compound	case	method	remark	Fermi energy above the conduction band edge for jellium doping of the pure host to the same electron density [eV]
Se-doped InP (F-43m, 6.1×10²⁰ cm⁻³, 3.12% of P sites substituted)	periodically arranged neutral impurities, cell dimensions from r2SCAN+rVV10 for the undoped crystal, no spin-orbit interaction	LAK on r2SCAN geometries	not checked against measurements; the sampled k-points may miss some valleys	0.817
Si$_3$Ge (P-4m2) at a substitutional Bi doping level of 1.5×10²¹/cm³ (4.17% of Si positions)	ordered alloy, periodic array of neutral dopants, site beside 2 Si and 2 Ge, at the undoped r2SCAN lattice, site symmetry mm2, no spin-orbit coupling	LAK on r2SCAN geometries	not checked against measurements; another form is close in energy, and other methods may prefer it; the sampled k-points may miss some valleys	0.492